La5Ag4Cu (space group P4/mmm), (110) surface plane, 7.8 Å thick film | HSE06 (remark: doubtful: it includes the strain energy of another functional's geometry) | surface energy: 0.81 J/m2
hexagonal Ga2S3 (space group P61), Cd substituting for Ga (site 2 of 2), 1 in 12 | r2SCAN+D3(BJ) | net spin moment of the cell: 1 μB | largest spin moment on one atom: 0.391 μB
Zr8IrPt15Ag8 (space group I-4m2) | PBEsol | density of states within about 0.4 eV of the Fermi level: 0.364 states/eV per atom
La4SnSe3 (space group I4/mmm), (100) surface plane, 6.1 Å thick film | HSE06 (remark: doubtful: it includes the strain energy of another functional's geometry) | surface energy: 0.54 J/m2
BaNi4O8 (space group R-3m), W_Ni (site 1 of 2), 25% W doping | PBEsol+SOC | density of states within about 0.4 eV of the Fermi level: 0.374 states/eV per atom | net spin moment of the cell: 3.993 μB | largest spin moment on one atom: 0.946 μB | largest orbital moment on one atom, in size: 0.069 μB
Mg2YAu (space group Cmcm), (010) surface plane, 15.2 Å thick film | r2SCAN | surface energy: 1.03 J/m2
HfO2 (space group P42/nmc), Er_Hf, 1/8 substitution | PBEsol | substitution energy: 2.32 eV
LiGaI4 (space group I-4) | B3PW91 | theoretical widest gap near the Fermi level: 4.064 eV | theoretical gap between filled and empty levels: 4.064 eV
In4Ga3AlSb8 (space group Cm), Si_Ga (site 2 of 3), 1/6 substitution | HSE06 | theoretical gap between filled and empty levels: 0.000 eV
FrCuO2 (space group Cmcm), (100) surface plane, 11.0 Å thick film | HSE06 | theoretical smallest direct gap: 3.228 eV
In6Ga2TeSe7, 2D sheet | BLYP (remark: doubtful) | ionization potential: 5.52 eV
Ta2NbMo3 (space group P4/mmm), (110) surface, 9.0 Å film | HSE06 | work function: 4.64 eV